Calculated properties

When KNa$_2$AuO$_2$ (potassium sodium gold oxide) (space group Pnnm, #58) is calculated with r²SCAN, the upper limit of the phonon spectrum is 637 cm⁻¹, the highest LO phonon frequency at Γ is 637 cm⁻¹, the mean phonon frequency is 223 cm⁻¹, the T$_D$ derived from the average phonon frequency is 428 K, the largest gap in the vibrational density of states (VDOS) is 152 cm⁻¹ and the zero-point energy is 41.5 meV per atom.
We ran r²SCAN on double perovskite YBa$_2$SbO$_6$ (space group Fm$\bar{3}$m, #225) and found that its upper limit of the phonon spectrum is 760 cm⁻¹, its mean phonon frequency is 296 cm⁻¹, its T$_D$ derived from the average phonon frequency is 567 K, its largest gap in the vibrational density of states (VDOS) is 108 cm⁻¹, its zero-point energy is 55.0 meV per atom and its specific heat at constant volume at 298 K is 0.351 kJ/(kg K).
When CoU$_2$O$_6$ (cobalt uranium oxide) (space group P321, #150) is calculated with r²SCAN+U, the upper limit of the phonon spectrum is 738 cm⁻¹, the mean phonon frequency is 297 cm⁻¹, the T$_D$ derived from the average phonon frequency is 570 K, the largest gap in the vibrational density of states (VDOS) is 101 cm⁻¹, the zero-point energy is 55.3 meV per atom and the specific heat at constant volume at 298 K is 0.294 kJ/(kg K).
When Fe$_3$Cu$_2$Sr$_4$O$_8$Se$_2$ (space group I4/mmm, #139) is calculated with r²SCAN (remark: may be too low, without LO-TO splitting), the upper limit of the phonon spectrum is 715 cm⁻¹.
When niobium oxide phosphate (NbO(PO$_4$)) (space group Pna2$_1$, #33) is calculated with r²SCAN, the upper limit of the phonon spectrum is 1236 cm⁻¹, the highest LO phonon frequency at Γ is 1234 cm⁻¹, the mean phonon frequency is 476 cm⁻¹, the T$_D$ derived from the average phonon frequency is 913 K, the largest gap in the vibrational density of states (VDOS) is 83 cm⁻¹ and the zero-point energy is 88.5 meV per atom.
When Li2EuSiO4 (space group P3121) is calculated with r²SCAN (remark: may be too low, without LO-TO splitting), the upper limit of the phonon spectrum is 949 cm⁻¹.
We ran r²SCAN+U on NbVF$_6$ (niobium vanadium fluoride) (space group P$\bar{1}$, #2) and found that its upper limit of the phonon spectrum is 635 cm⁻¹, its highest LO phonon frequency at Γ is 635 cm⁻¹, its mean phonon frequency is 274 cm⁻¹, its T$_D$ derived from the average phonon frequency is 525 K, its largest gap in the vibrational density of states (VDOS) is 19 cm⁻¹ and its zero-point energy is 50.9 meV per atom.
When the K-Cd-Pb compound K$_2$CdPb (space group Cmcm, #63) is calculated with r²SCAN (remark: may be too low, without LO-TO splitting), the upper limit of the phonon spectrum is 165 cm⁻¹.
We ran r²SCAN on alpha-PbO2-type tin(IV) oxide (space group Pbcn, #60) and found that its upper limit of the phonon spectrum is 746 cm⁻¹, its mean phonon frequency is 387 cm⁻¹, its T$_D$ derived from the average phonon frequency is 742 K, its largest gap in the vibrational density of states (VDOS) is 12 cm⁻¹, its zero-point energy is 71.9 meV per atom and its specific heat at constant volume at 298 K is 0.366 kJ/(kg K). In the lab, SnO2 (P42/mnm) shows a Debye temperature of 570 K.
When BaZn$_2$B$_2$O$_6$ (space group P$\bar{1}$, #2) is calculated with r²SCAN, the upper limit of the phonon spectrum is 1412 cm⁻¹, the highest LO phonon frequency at Γ is 1412 cm⁻¹, the mean phonon frequency is 465 cm⁻¹, the T$_D$ derived from the average phonon frequency is 891 K, the largest gap in the vibrational density of states (VDOS) is 223 cm⁻¹ and the zero-point energy is 86.4 meV per atom.
When PbCo$_2$H$_3$P$_3$O$_9$ (space group Cm, #8) is calculated with r²SCAN+U, the upper limit of the phonon spectrum is 2553 cm⁻¹, the highest LO phonon frequency at Γ is 2552 cm⁻¹, the mean phonon frequency is 604 cm⁻¹, the T$_D$ derived from the average phonon frequency is 1160 K, the largest gap in the vibrational density of states (VDOS) is 1339 cm⁻¹ and the zero-point energy is 112.4 meV per atom.
We ran r²SCAN on SrGe2F6 (space group C2/c) and found that its upper limit of the phonon spectrum is 566 cm⁻¹, its highest LO phonon frequency at Γ is 565 cm⁻¹, its mean phonon frequency is 225 cm⁻¹, its T$_D$ derived from the average phonon frequency is 432 K, its largest gap in the vibrational density of states (VDOS) is 26 cm⁻¹ and its zero-point energy is 41.9 meV per atom.